First-principles data

Crystal & Space group & Case & Functional & Calculated direct band gap [eV] & experiment \\
\hline
SnTiCd$_2$O$_6$ & R3 & - & LAK & 3.169 & - \\
Au$_3$RbO$_2$ & P$\bar{3}$m1 & - & PBE0 & 3.691 & - \\
AlInO$_3$ & R3c & +4.5% biaxial strain parallel to (0001) & PBE0@PBE & 3.914 & - \\
SiGe & P3m1 & - & HSE06 & 1.036 & - \\
MoW$_2$Si$_6$ & C222 & - & HSE06 & 1.038 & - \\
monoclinic InSe & C2/m & - & PBE+D3(BJ) & 1.089 & InSe (hexagonal layered): smallest direct gap 1.4 eV \\
CuNaH$_2$Se$_2$ & Pccm & - & HSE06 & 2.449 & - \\
SnTiPb$_2$O$_6$ & I4/m & - & HSE06 & 3.477 & - \\
HfCl$_4$ & P2/c & +1.5% biaxial strain parallel to (001) & PBE0@PBE & 6.280 & - \\
SnSrNa$_2$S$_4$ & I$\bar{4}$2m & - & PBEsol+D3(BJ) & 2.501 & SnSrNa2S4 (trigonal, R3c): band gap 3.12 eV \\
Bi$_3$AgNa$_2$S$_6$ & C2/m & -1% biaxial strain parallel to (001) & LDA & 1.192 & - \\
ordered MoSe$_{0.5}$Te$_{1.5}$ & P3m1 & at 4 gigapascals & PBE0@PBE & 2.152 & - \\